DFT results

According to r2SCAN meta-GGA, Pd<sub>7</sub>Cu<sub>4</sub>Ga (space group P-3m1) has a unit cell dimension a of 4.268 angstrom, a cell parameter along the c axis of 10.44 angstrom, a crystallographic density D<sub>x</sub> of 10.78 g/cm³, an average distance from each atom to its closest neighbor of 2.510 angstrom and a shortest interatomic distance of 2.453 angstrom.

According to optB88-vdW, the (11-20) facet of CsMnInCl<sub>6</sub> (space group P312) (6.5 Å film) has an electron affinity (EA) of 4.13 eV.